Simulation summary

In the lab, Si0.5Ge0.5 (alloy, amorphous) shows an optical gap of 1.43 eV (film, hydrogenated a-Si,Ge:H, about 50 at.% Ge, magnetron sputtered, Tauc plot). PBE0 predicts that SiGe [P3m1] has a theoretical band gap of 1.70 eV. Experiment gives unstrained BN (phase not stated) a band gap of 5.9 eV (298 K). HSE06@PBE predicts that BN [Fmm2] (-1.5% biaxial strain in the (010) plane) has a theoretical band gap of 4.70 eV. r2SCANh predicts that In3AlAs2P2 [Amm2] has a theoretical band gap of 1.33 eV. DFT-LDA predicts that WHfSe₄ (tungsten hafnium selenide) [P-6m2] has a theoretical band gap of 0.00 eV.